DFT-r2SCAN predicts that cubic PdIn [#221] has a R(450 nm) of 42 %, a R(550 nm) of 42 %, a R(633 nm) of 48 % and a R(650 nm) of 57 %.
DFT-HSE06 predicts that Cs2RbUBr8 [P2/m] has a theoretical electronic band gap of 1.21 eV.
DFT-r2SCAN predicts that hexagonal La3IrAl3Ge2 [#189] has a spectral width of the hyperbolic regime of 0.03 eV and a mean imaginary part of the interband dielectric function from 800 to 2500 nm of 14.
DFT-r2SCAN gives tetragonal Ca2AuZn3Al4 [#115] a real dielectric function ε1(633 nm) of -2.1 and an imaginary relative permittivity (2nk) at 633 nm of 18.
DFT-r2SCAN gives tetragonal Nb6VRh [#139] a 4d-projected electron count per Nb site in the occupied bands of 4.2, an occupied Nb 4d band centre relative to EF of -2.01 eV, a 3d-projected electron count per V site in the occupied bands of 3.9, an occupied V 3d band centre relative to EF of -1.28 eV, a 4d-projected electron count per Rh site in the occupied bands of 8.1 and an occupied Rh 4d band centre relative to EF of -3.48 eV.
DFT-r2SCAN gives rhombohedral CsRb(BF4)2 [#166] a mean Bader atomic volume of cesium of 36.4 Å³, a mean Bader atomic volume of rubidium of 25.2 Å³, a mean Bader atomic volume of boron of 1.0 Å³ and a mean Bader atomic volume of fluorine of 16.5 Å³.
DFT-r2SCAN predicts that tetragonal Hf2Pt2GaBi [#122] has an in-plane (ab) electron effective mass of 0.63 m_0 and an electron m* (∥ c) of 1.2 m_0.
DFT-r2SCAN gives tetragonal Sc5Ir4Au [#123] a L* value of 77, an a* coordinate in CIELAB color space of 5, a color parameter b* of 23 and a chroma in the CIE L*a*b* colour space of 23.